1. MgLaRhGe2 (space group I-4m2): PBEsol average DOS within approximately ±0.2 eV of the Fermi level 0.434 states/eV per atom, modulus of rigidity (Hill average) 55.98 GPa, modulus of elasticity (Hill average) 142.1 GPa, elastic tensor component C11 153.0 GPa, elastic tensor component C12 77.65 GPa, elastic tensor component C13 71.13 GPa